Formula, System, Method, Remark, ⁷¹Ga QCC (C_Q) [MHz], Quadrupolar asymmetry parameter η_Q
amorphous InGaZnO4, "Ga atom (bonded to 4 O at 1.78 to 1.90 Å), defect-free, quenched sample 3", r²SCAN, such values missed their lab check; a learned potential made the glass, 16.9, 0.20